First-principles data

Within DFT-HSE06, triclinic C30H22N8O2 (space group P-1) is found to have a calculated bandgap of 2.52 eV.
Within r2SCAN+U shifted to the HSE06 gap, orthorhombic MoMgRbF6 (space group Imma) is found to have a refractive index in the long-wavelength limit of 1.47, an electronic contribution to the dielectric constant of 2.18, a refractive index n (λ = 589 nm) of 1.49, a birefringence in the long-wavelength limit of 0.016, an optical birefringence at 589 nm of 0.017 and a ν_d of 63.